Simulation summary

Within DFT (LDA), the (100) surface of AgCd2AlSe4 (I-42m) (12.0 Å film) is found to have an electron affinity (EA) of 5.17 eV.
The (11-20) surface plane of Ga3AlP3Sb (No. 160) (t_film = 7.9 Å) was studied in r²SCAN+D4, where its electron affinity (EA) equals 4.06 eV.
A nanosheet of Hf2ZrS4Se2 was studied in DFT-PBEsol, where its electron affinity (EA) equals 5.20 eV.
Within DFT (LDA), the (001) surface of BiAlO3 (Pcca) (9.8 Å film) is found to have an electron affinity (EA) of 3.77 eV.
The (100) surface plane of In2Ga2S3Se3 (No. 5) (t_film = 14.3 Å) was studied in hybrid DFT (HSE06), where its electron affinity (EA) equals 5.15 eV.
The (11-20) surface plane of SrZnOTe (No. 186) (t_film = 10.4 Å) was studied in DFT (r2SCAN), where its electron affinity (EA) equals 1.98 eV.
The (100) surface plane of cadmium tin selenide Cd3SnSe4 (No. 121) (t_film = 12.5 Å) was studied in hybrid DFT (HSE06), where its electron affinity (EA) equals 4.54 eV.
The (110) surface plane of NaH3ZnO3 (No. 106) (t_film = 7.6 Å) was studied in PBEsol+D3(BJ), where its electron affinity (EA) equals 3.04 eV.